- Mo2Se3Te (space group P3m1), neutral Te interstitial, 24-atom cell, from the pure elements: PBE+D3(BJ) defect formation enthalpy ΔH_f 3.7 eV
- MgCdZn2O4 (space group No. 156), V_O (q = 0) center (next to 3 Mg and 1 Zn), 32-atom cell, from the pure elements: MACE-MPA-0 (machine-learned potential) defect formation enthalpy ΔH_f 5.7 eV
- Ga3Al2P2As3 (space group No. 8), As_P (q = 0) center (next to 3 Al and 1 Ga), 30-atom cell, from the pure elements: DFT-PBEsol defect formation enthalpy ΔH_f 0.2 eV
- cadmium diarsenide (space group No. 98), As_i (q = 0) center, 24-atom cell, As-rich: vdW-DF-cx (remark: doubtful: it includes the strain energy of another functional's geometry) defect formation enthalpy ΔH_f 1.5 eV